Simulation summary

Compound; Case; Theory; Remark; Result
Ru(0001)-p(2×2)-O (θ = 1/4, hcp sites); Si atom (bonded to 3 C and Cl) of intact adsorbed SiMe3Cl, at a coverage of 0.99/nm²; PBEsol ΔSCF on r2SCAN+rVV10 geometries; "not checked against measurements; at best metastable, as a reacted form is lower"; Si 2p3/2 core-level shift relative to Si bonded to 3 C and Cl in gas-phase SiMe3Cl (adsorbate-free surface's work function added) -0.51 eV
bare Si0.5Ge0.5(100), with buckled dimers (p(2×2)); "Si atom (in H2ISi; bonded to 2 H and I, and to Ge of the surface) of reacted SiH2I2 (split into H2ISi (on Ge and Si) and I (on Si)), coverage 0.82 per nm²"; HSE06 ΔSCF on r2SCAN+rVV10 geometries; "not checked against measurements; one random arrangement of the alloy; other products may be lower; less sure, as electrons probably drifted into a level that the hole pulls down"; chemical shift of the silicon 2p3/2 binding energy relative to Si with 2 H and 2 I neighbours in SiH2I2 vapour -2.14 eV